Calculated properties

DFT (r2SCAN) gives La$_3$RuIn (Fmmm) a D(E) averaged from about 0.2 eV below to about 0.2 eV above E$_F$ of 0.721 states/eV per atom.

DFT (r2SCAN) gives Y2Ru2Ga3 (C2/m) a D(E) averaged from about 0.2 eV below to about 0.2 eV above E$_F$ of 0.451 states/eV per atom.

DFT-PBEsol gives AgCu$_5$ (R32) (on the lattice of RhCu5) a D(E) averaged from about 0.2 eV below to about 0.2 eV above E$_F$ of 0.320 states/eV per atom.

N12-SX predicts that Sc$_2$TiZnN (P4/mmm) has a D(E) averaged from about 0.2 eV below to about 0.2 eV above E$_F$ of 0.299 states/eV per atom.